Calculated properties

crystal & space group & case & functional & remark & formation energy [eV] \\
\hline
WMo2VTe8 & P-6m2, No. 187 & neutral vanadium-on-tellurium antisite defect (site 1 of 4), 36 atoms per supercell, pure elements as reference & MACE-MPA-0 (machine-learned potential) & doubtful: it includes the strain energy of another functional's geometry & 2.4 \\
Co3In2O8 & C2/m, No. 12 & neutral indium self-interstitial, 26 atoms per supercell, pure elements as reference & r²SCAN & doubtful: a label or description may not fit the structure that was computed & 1.3 \\
Ge2BiInTe5 & P3m1, No. 156 & neutral tellurium vacancy (site 4 of 5), 36 atoms per supercell, pure elements as reference & DFT-LDA & - & 1.4 \\
Cu5Si & P-62m & neutral Cu vacancy (next to 10 Cu and 2 Si), 36-atom cell, Si-rich & HSE & doubtful: it includes the strain energy of another functional's geometry & 0.7 \\
V3Ir4Al8 & Pm-3m, No. 221 & neutral vanadium vacancy, 30 atoms per supercell, pure elements as reference & r²SCAN & - & 0.7 \\
ordered CdS0.6Se0.4 & C2, No. 5 & neutral selenium-on-sulfur antisite defect (site 1 of 2), 30 atoms per supercell, pure elements as reference & GGA-PBEsol & - & 0.2 \\
ZrTiTe4 & P2/m & neutral Te vacancy (next to 2 Ti and 1 Zr), 24-atom cell, from the pure elements & TM & doubtful: it includes the strain energy of another functional's geometry & 2.2 \\
Cd6S2Se3Te & P3m1, No. 156 & neutral cadmium vacancy (site 6 of 6), 48 atoms per supercell, pure elements as reference & MS-PBEl & doubtful: it includes the strain energy of another functional's geometry & 2.9 \\
Rb2CaMgBi2 & P-4m2, No. 115 & neutral rubidium-on-calcium antisite defect, 24 atoms per supercell, pure elements as reference & SevenNet-0 (machine-learned potential) & - & 1.8 \\
Mn4FeGe3 & P-31m, No. 162 & neutral germanium vacancy, 32 atoms per supercell, pure elements as reference & r²SCAN & - & 1.9 \\
Ta2NbMoCo8 & P3m1, No. 156 & neutral cobalt vacancy (site 3 of 4), 36 atoms per supercell, pure elements as reference & r²SCAN & - & 2.2 \\
Ca3Pt4Si2 & C2/m & neutral Pt vacancy (3-fold site), 27-atom cell, from the pure elements & GGA-PBEsol & - & 2.3 \\
BaY2O4 & Cmcm & neutral O vacancy (next to 3 Y), 28-atom cell, from the pure elements & HSE & doubtful: it includes the strain energy of another functional's geometry & 6.9 \\
Pb7S3Se4 & Cm & neutral Pb interstitial, 42-atom cell, from the pure elements & DFT-LDA & doubtful: it includes the strain energy of another functional's geometry & 1.6 \\
ordered Hg0.6Zn0.4Se0.4Te0.6 & Cm, No. 8 & neutral mercury-on-zinc antisite defect (next to 2 Se and 2 Te), 30 atoms per supercell, pure elements as reference & r²SCAN & - & 0.8 \\
LaAgOSe & P4/nmm, No. 129 & neutral lanthanum self-interstitial, 32 atoms per supercell, pure elements as reference & GGA-PBEsol & doubtful & 3.4 \\